Computed values

Compound & Space group & Functional & Result \\
\hline
BaMgZn4Al2 & R-3m & r2SCAN & interband ε2 (0.5 eV) 48; interband ε2 (0.75 eV) 39; interband ε2 (1 eV) 42; interband ε2 (1.25 eV) 38; interband ε2 (1.5 eV) 31; interband ε2 (2 eV) 26 \\
lithium calcium yttrium sulfide (LiCaYS3) & C2/m, no. 12 & r2SCAN & electron density of states mass 0.49 m_e; effective density of conduction states at 300 K 8.5e+18 per cm³; distance to the next conduction band 0.86 eV; hole mass 1.1 m_e; hole density of states mass 2.4 m_e; effective density of valence states at 300 K 9.2e+19 per cm³ \\